melt-quenched amorphous In₀.₅₇Ga₀.₃₃Si₀.₁O₁.₅₅ | r2SCAN+rVV10 (remark: a learned potential made the glass) | density: 5.915 g/cm³ | Young's modulus: 105 GPa | mean coordination of the cations: 5.06 | mean bond length: 2.031 Å | formation energy: -1.99 eV/atom
melt-quenched amorphous Hf₀.₅₅Zr₀.₄₅O₂ | r2SCAN+rVV10 (remark: a learned potential made the glass) | density: 7.589 g/cm³ | Young's modulus: 146 GPa | mean coordination of the cations: 6.43 | mean bond length: 2.113 Å | formation energy: -3.70 eV/atom
melt-quenched amorphous Ga₀.₁₄Ge₀.₂₉Te₀.₁₇Se₀.₄ | r2SCAN+rVV10 (remark: a learned potential made the glass) | density: 4.892 g/cm³ | Young's modulus: 27.2 GPa | mean coordination: 2.95 | mean bond length: 2.538 Å | formation energy: -0.243 eV/atom
melt-quenched amorphous Al₀.₅₄Ta₀.₃₇Si₀.₀₉O₁.₉₁₅ | a learned potential | density: 4.838 g/cm³ | number density: 74.07 atoms/nm³ | mean coordination of the cations: 4.772
melt-quenched amorphous B₀.₅₇Si₀.₂₄Ca₀.₁₉O₁.₅₂₅ | r2SCAN+rVV10 (remark: a learned potential made the glass) | density: 2.358 g/cm³ | Young's modulus: 50.9 GPa | mean coordination of the cations: 3.99 | mean bond length: 1.756 Å | formation energy: -2.80 eV/atom
melt-quenched amorphous Hf₀.₈₅Nb₀.₁Al₀.₀₅O₂.₀₂₅ | r2SCAN+rVV10 (remark: a learned potential made the glass) | density: 8.608 g/cm³ | Young's modulus: 137 GPa | mean coordination of the cations: 6.23 | mean bond length: 2.080 Å | formation energy: -3.60 eV/atom
melt-quenched amorphous Al₀.₅La₀.₃₆Si₀.₁₄O₁.₅₇ | a learned potential | density: 4.262 g/cm³ | number density: 71.30 atoms/nm³ | mean coordination of the cations: 5.221
a-Co₀.₇₆Mo₀.₁₂Y₀.₁₂ | r²SCAN (remark: a learned potential made the glass) | density: 8.151 g/cm³ | mean coordination: 12.2 | mean bond length: 2.672 Å | formation energy: 0.128 eV/atom
melt-quenched amorphous In₀.₀₅As₀.₃₈Se₀.₅₇ | r2SCAN+rVV10 (remark: a learned potential made the glass) | density: 4.630 g/cm³ | Young's modulus: 18.8 GPa | mean coordination: 2.59 | mean bond length: 2.478 Å | formation energy: -0.0923 eV/atom
melt-quenched amorphous Al₀.₆₆Zr₀.₂₅Hf₀.₀₉O₁.₆₇ | r2SCAN+rVV10 (remark: a learned potential made the glass) | density: 4.632 g/cm³ | Young's modulus: 149 GPa | mean coordination of the cations: 5.29 | mean bond length: 1.945 Å | formation energy: -3.40 eV/atom
melt-quenched amorphous AlYLaOxNy (Al:Y:La = 64:19:17, O:N = 50:50) | r2SCAN+rVV10 (remark: a learned potential made the glass) | density: 4.290 g/cm³ | Young's modulus: 139 GPa | mean coordination of the cations: 4.79 | mean bond length: 2.120 Å | formation energy: -2.41 eV/atom
melt-quenched amorphous Ge₀.₂₁As₀.₂₁Se₀.₄₉S₀.₀₉ | r2SCAN+rVV10 (remark: a learned potential made the glass) | density: 4.165 g/cm³ | Young's modulus: 18.6 GPa | mean coordination: 2.63 | mean bond length: 2.388 Å | formation energy: -0.139 eV/atom
melt-quenched amorphous Ge₀.₂₁Te₀.₁₂Se₀.₄₇S₀.₂ | r2SCAN+rVV10 (remark: a learned potential made the glass) | density: 4.027 g/cm³ | Young's modulus: 14.5 GPa | mean coordination: 2.44 | mean bond length: 2.372 Å | formation energy: -0.120 eV/atom
melt-quenched amorphous SiLaOxNy (Si:La = 93:7, O:N = 31:69) | r2SCAN+rVV10 (remark: a learned potential made the glass) | density: 3.221 g/cm³ | Young's modulus: 188 GPa | mean coordination of the cations: 4.23 | mean bond length: 1.827 Å | formation energy: -1.65 eV/atom
amorphous Ti57La23Nb11Al9 oxide | r2SCAN+rVV10 (remark: a learned potential made the glass) | density: 4.643 g/cm³ | Young's modulus: 104 GPa | mean coordination of the cations: 6.01 | mean bond length: 2.106 Å | formation energy: -3.38 eV/atom
amorphous Sn63In29Ga8 oxide | r2SCAN+rVV10 (remark: a learned potential made the glass) | density: 6.638 g/cm³ | Young's modulus: 125 GPa | mean coordination of the cations: 5.75 | mean bond length: 2.084 Å | formation energy: -1.78 eV/atom
melt-quenched amorphous Zn₀.₄In₀.₃₆Al₀.₂₄O₁.₃ | r2SCAN+rVV10 (remark: a learned potential made the glass) | density: 5.492 g/cm³ | Young's modulus: 102 GPa | mean coordination of the cations: 4.68 | mean bond length: 2.009 Å | formation energy: -2.05 eV/atom
melt-quenched amorphous Ge₀.₃₂Pb₀.₃₁Te₀.₃₇O₁.₆₉ | r2SCAN+rVV10 (remark: a learned potential made the glass) | density: 6.061 g/cm³ | Young's modulus: 40.9 GPa | mean coordination of the cations: 4.62 | mean bond length: 2.114 Å | formation energy: -1.40 eV/atom
melt-quenched amorphous Ge₀.₃₆Sb₀.₁₇Te₀.₃₂S₀.₁₅ | r2SCAN+rVV10 (remark: a learned potential made the glass) | density: 5.249 g/cm³ | Young's modulus: 31.1 GPa | mean coordination: 2.94 | mean bond length: 2.652 Å | formation energy: -0.00558 eV/atom
amorphous In75Zn13Ge12 oxide | r2SCAN+rVV10 (remark: a learned potential made the glass) | density: 6.450 g/cm³ | Young's modulus: 102 GPa | mean coordination of the cations: 5.36 | mean bond length: 2.111 Å | formation energy: -1.76 eV/atom
melt-quenched amorphous Hf₀.₅₂Ti₀.₂₇Sr₀.₂₁O₁.₇₉ | r2SCAN+rVV10 (remark: a learned potential made the glass) | density: 6.906 g/cm³ | Young's modulus: 119 GPa | mean coordination of the cations: 6.32 | mean bond length: 2.190 Å | formation energy: -3.58 eV/atom
melt-quenched amorphous Zr₀.₅Hf₀.₃₈La₀.₁₂O₁.₉₄ | r2SCAN+rVV10 (remark: a learned potential made the glass) | density: 6.988 g/cm³ | Young's modulus: 131 GPa | mean coordination of the cations: 6.48 | mean bond length: 2.168 Å | formation energy: -3.71 eV/atom
melt-quenched amorphous Hf₀.₆₄Si₀.₂₃Al₀.₀₈Ti₀.₀₅O₁.₉₆ | r2SCAN+rVV10 (remark: a learned potential made the glass) | density: 6.997 g/cm³ | Young's modulus: 118 GPa | mean coordination of the cations: 5.63 | mean bond length: 2.000 Å | formation energy: -3.46 eV/atom
melt-quenched amorphous Si₀.₅B₀.₂₁La₀.₁₇Sr₀.₁₂O₁.₆₉ | r2SCAN+rVV10 (remark: a learned potential made the glass) | density: 3.468 g/cm³ | Young's modulus: 63.4 GPa | mean coordination of the cations: 4.72 | mean bond length: 1.994 Å | formation energy: -3.10 eV/atom